First-principles data

Q: What does DFT (LDA) give for Te substituting for S (site 2 of 8) in MoVSn2S8 (P3m1) (1 in 32) (remark: doubtful: the average over energy may be far from the value at the Fermi level itself, and can even change the other way)?
A: The spin polarisation near the Fermi level is -9.31 %.